Simulation summary

CrSeI in Pmmn by rVV10 (remark: without LO-TO splitting) => highest optical phonon frequency at Γ 258 cm^-1
SrNi2Si (100) surface in Pmmn, 4.0 Å thick film by GGA-PBEsol => E_vac − E_F 3.45 eV
Ga2AlNP2 in P3m1 by SCAN (remark: doubtful: it includes the strain energy of another functional's geometry) => ΔE_f -0.40 eV per atom
VRh6Ga in P4/mmm by r²SCAN+SOC => mean density of states in a window of roughly ±0.4 eV centred on E_F 0.830 states/eV per atom
Nb10Ga6C in P-31m by r²SCAN+SOC => mean density of states in a window of roughly ±0.4 eV centred on E_F 0.514 states/eV per atom
PdNb2S6 in C2/m, N substituting for S (site 1 of 3), 1 in 18 by LDA (remark: doubtful: it includes the strain energy of another functional's geometry) => substitution energy 1.68 eV
Sc2Se3 (010) surface in Fddd, 10.7 Å thick film by GGA-PBEsol => specific surface energy 0.49 J m⁻²
LiPd2 in Fd-3m, Cu_{Li}, 1/8 substitution by MS-PBEl => mean density of states in a window of roughly ±0.4 eV centred on E_F 0.439 states/eV per atom
W2Se3Te in Pm, sheet, 1 layer by r²SCAN+D3(BJ) (remark: doubtful) => electron affinity 5.11 eV
Fe8Sn (001) surface in I4/mmm, 7.1 Å thick film by r²SCAN => magnetic moment per atom 2.49 Bohr magnetons per atom
Nb3Br8, two-dimensional structure by r²SCAN => a 7.127 Å, thickness excluding van der Waals radii 3.751 Å
Hf3Zn3N in Fd-3m, Sb_{Hf}, 1/12 substitution by PET-OMat-S (machine-learned potential) => substitution energy 2.55 eV